Calculated properties

crystal	space group	system	functional	remark	result
Sc2Te3	P-31c	electrons	r²SCAN + spin-orbit coupling	The undoped crystal's own electrons and holes change the coefficient by 10 μV/K or more up to 10¹⁹ per cm³ at 300 K, up to 10²⁰ at 600 K and up to 10²⁰ at 900 K, and the second set's often at heavier doping and lower temperature too. Those values, of which some even have their sign reversed, hang on the gap, and on giving electrons and holes the same relaxation time. r2SCAN usually makes a gap too narrow. HSE06 gives these bands a gap of 0.54 eV	thermoelectric power at room temperature and a carrier density of 1e+18 cm⁻³ -84 μV K⁻¹; thermoelectric power at room temperature and a carrier density of 1e+19 cm⁻³ -429 μV K⁻¹; thermoelectric power at room temperature and a carrier density of 1e+20 cm⁻³ -255 μV K⁻¹; thermoelectric power at room temperature and a carrier density of 1e+21 cm⁻³ -81 μV K⁻¹
gamma-Zr(H2PO4)(PO4)·2H2O	-	CB electrons	r²SCAN + spin-orbit coupling	The electrons are so heavy that they may hop rather than move in bands, which the calculation assumes	thermoelectric power at room temperature and a carrier density of 1e+18 cm⁻³ -704 μV K⁻¹; thermoelectric power at room temperature and a carrier density of 1e+19 cm⁻³ -505 μV K⁻¹; thermoelectric power at room temperature and a carrier density of 1e+20 cm⁻³ -307 μV K⁻¹; thermoelectric power at room temperature and a carrier density of 1e+21 cm⁻³ -120 μV K⁻¹
TmIr3B2	P6/mmm	hole carriers	r²SCAN + spin-orbit coupling	The undoped crystal's own electrons and holes change the coefficient by 10 μV/K or more up to 10²¹ per cm³ at 300 K, up to 10²¹ at 600 K and up to 10²¹ at 900 K, and the second set's often at heavier doping and lower temperature too. Those values, of which some even have their sign reversed, hang on the overlap, and on giving electrons and holes the same relaxation time. r2SCAN can close a real gap. In the DFT code and without spin-orbit coupling, HSE06 gives these bands no gap	thermoelectric power at room temperature and a carrier density of 1e+18 cm⁻³ -11 μV K⁻¹; thermoelectric power at room temperature and a carrier density of 1e+19 cm⁻³ -11 μV K⁻¹; thermoelectric power at room temperature and a carrier density of 1e+20 cm⁻³ -11 μV K⁻¹; thermoelectric power at room temperature and a carrier density of 1e+21 cm⁻³ -10 μV K⁻¹
BaIn2(P2O7)2	C2/c	hole carriers	r²SCAN + spin-orbit coupling	The holes are so heavy that they may hop rather than move in bands, which the calculation assumes	thermoelectric power at room temperature and a carrier density of 1e+18 cm⁻³ 709 μV K⁻¹; thermoelectric power at room temperature and a carrier density of 1e+19 cm⁻³ 511 μV K⁻¹; thermoelectric power at room temperature and a carrier density of 1e+20 cm⁻³ 314 μV K⁻¹; thermoelectric power at room temperature and a carrier density of 1e+21 cm⁻³ 125 μV K⁻¹
ordered Ga0.2Al0.8P	Imm2	CB electrons	r²SCAN + spin-orbit coupling	-	thermoelectric power at room temperature and a carrier density of 1e+18 cm⁻³ -466 μV K⁻¹; thermoelectric power at room temperature and a carrier density of 1e+19 cm⁻³ -271 μV K⁻¹; thermoelectric power at room temperature and a carrier density of 1e+20 cm⁻³ -104 μV K⁻¹; thermoelectric power at room temperature and a carrier density of 1e+21 cm⁻³ -32 μV K⁻¹
Hg3O2Cl2	P21/c	CB electrons	r²SCAN + spin-orbit coupling	The undoped crystal's own electrons and holes change the coefficient by 10 μV/K or more up to 10¹⁸ per cm³ at 600 K and up to 10¹⁹ at 900 K, and the second set's often at heavier doping and lower temperature too. Those values hang on the gap, and on giving electrons and holes the same relaxation time. r2SCAN usually makes a gap too narrow. HSE06 gives these bands a gap of 1.29 eV	thermoelectric power at room temperature and a carrier density of 1e+18 cm⁻³ -342 μV K⁻¹; thermoelectric power at room temperature and a carrier density of 1e+19 cm⁻³ -157 μV K⁻¹; thermoelectric power at room temperature and a carrier density of 1e+20 cm⁻³ -40 μV K⁻¹
SnS (tin(II) sulfide)	Cmcm	CB electrons	r²SCAN + spin-orbit coupling	The undoped crystal's own electrons and holes change the coefficient by 10 μV/K or more up to 10¹⁸ per cm³ at 900 K, and the second set's often at heavier doping and lower temperature too. Those values hang on the gap, and on giving electrons and holes the same relaxation time. r2SCAN usually makes a gap too narrow. HSE06 gives these bands a gap of 1.31 eV	thermoelectric power at room temperature and a carrier density of 1e+18 cm⁻³ -458 μV K⁻¹; thermoelectric power at room temperature and a carrier density of 1e+19 cm⁻³ -264 μV K⁻¹; thermoelectric power at room temperature and a carrier density of 1e+20 cm⁻³ -99 μV K⁻¹; thermoelectric power at room temperature and a carrier density of 1e+21 cm⁻³ -27 μV K⁻¹
PtGeO4	C2/m	hole carriers	r²SCAN + spin-orbit coupling	-	thermoelectric power at room temperature and a carrier density of 1e+18 cm⁻³ 721 μV K⁻¹; thermoelectric power at room temperature and a carrier density of 1e+19 cm⁻³ 523 μV K⁻¹; thermoelectric power at room temperature and a carrier density of 1e+20 cm⁻³ 326 μV K⁻¹; thermoelectric power at room temperature and a carrier density of 1e+21 cm⁻³ 148 μV K⁻¹
TiSe3 (titanium triselenide)	P21/m	CB electrons	r²SCAN + spin-orbit coupling	The undoped crystal's own electrons and holes change the coefficient by 10 μV/K or more up to 10¹⁹ per cm³ at 300 K, up to 10²⁰ at 600 K and up to 10²⁰ at 900 K, and the second set's often at heavier doping and lower temperature too. Those values hang on the gap, and on giving electrons and holes the same relaxation time. r2SCAN usually makes a gap too narrow. HSE06 gives these bands a gap of 0.46 eV	thermoelectric power at room temperature and a carrier density of 1e+18 cm⁻³ -183 μV K⁻¹; thermoelectric power at room temperature and a carrier density of 1e+19 cm⁻³ -348 μV K⁻¹; thermoelectric power at room temperature and a carrier density of 1e+20 cm⁻³ -222 μV K⁻¹; thermoelectric power at room temperature and a carrier density of 1e+21 cm⁻³ -67 μV K⁻¹
geikielite (MgTiO3)	R-3	electrons	HSE06 + spin-orbit coupling	-	thermoelectric power at room temperature and a carrier density of 1e+18 cm⁻³ -818 μV K⁻¹; thermoelectric power at room temperature and a carrier density of 1e+19 cm⁻³ -620 μV K⁻¹; thermoelectric power at room temperature and a carrier density of 1e+20 cm⁻³ -422 μV K⁻¹; thermoelectric power at room temperature and a carrier density of 1e+21 cm⁻³ -224 μV K⁻¹
AgBiO2	P21/m	hole carriers	r²SCAN + spin-orbit coupling	-	thermoelectric power at room temperature and a carrier density of 1e+18 cm⁻³ 627 μV K⁻¹; thermoelectric power at room temperature and a carrier density of 1e+19 cm⁻³ 430 μV K⁻¹; thermoelectric power at room temperature and a carrier density of 1e+20 cm⁻³ 242 μV K⁻¹; thermoelectric power at room temperature and a carrier density of 1e+21 cm⁻³ 104 μV K⁻¹
MgS (magnesium sulphide)	R3m	CB electrons	r²SCAN + spin-orbit coupling	-	thermoelectric power at room temperature and a carrier density of 1e+18 cm⁻³ -330 μV K⁻¹; thermoelectric power at room temperature and a carrier density of 1e+19 cm⁻³ -149 μV K⁻¹; thermoelectric power at room temperature and a carrier density of 1e+20 cm⁻³ -41 μV K⁻¹
Hf2ZrNiPd3As4	Pm	hole carriers	r²SCAN + spin-orbit coupling	The undoped crystal's own electrons and holes change the coefficient by 10 μV/K or more up to 10²⁰ per cm³ at 300 K, up to 10²¹ at 600 K and up to 10²¹ at 900 K, and the second set's often at heavier doping and lower temperature too. Those values, of which some even have their sign reversed, hang on the overlap, and on giving electrons and holes the same relaxation time. r2SCAN can close a real gap. HSE06 gives these bands no gap	thermoelectric power at room temperature and a carrier density of 1e+18 cm⁻³ -5 μV K⁻¹; thermoelectric power at room temperature and a carrier density of 1e+19 cm⁻³ -4 μV K⁻¹; thermoelectric power at room temperature and a carrier density of 1e+20 cm⁻³ 1 μV K⁻¹; thermoelectric power at room temperature and a carrier density of 1e+21 cm⁻³ 30 μV K⁻¹
BiCuW2O8	P-1	electrons	HSE06 + spin-orbit coupling	-	thermoelectric power at room temperature and a carrier density of 1e+18 cm⁻³ -570 μV K⁻¹; thermoelectric power at room temperature and a carrier density of 1e+19 cm⁻³ -374 μV K⁻¹; thermoelectric power at room temperature and a carrier density of 1e+20 cm⁻³ -195 μV K⁻¹; thermoelectric power at room temperature and a carrier density of 1e+21 cm⁻³ -59 μV K⁻¹
Ag3Sc3ZrS8	R-3m	hole carriers	r²SCAN + spin-orbit coupling	-	thermoelectric power at room temperature and a carrier density of 1e+18 cm⁻³ 651 μV K⁻¹; thermoelectric power at room temperature and a carrier density of 1e+19 cm⁻³ 453 μV K⁻¹; thermoelectric power at room temperature and a carrier density of 1e+20 cm⁻³ 254 μV K⁻¹; thermoelectric power at room temperature and a carrier density of 1e+21 cm⁻³ 70 μV K⁻¹
ilmenite CdSnO3	R-3	holes	HSE06 + spin-orbit coupling	-	thermoelectric power at room temperature and a carrier density of 1e+18 cm⁻³ 823 μV K⁻¹; thermoelectric power at room temperature and a carrier density of 1e+19 cm⁻³ 625 μV K⁻¹; thermoelectric power at room temperature and a carrier density of 1e+20 cm⁻³ 427 μV K⁻¹; thermoelectric power at room temperature and a carrier density of 1e+21 cm⁻³ 230 μV K⁻¹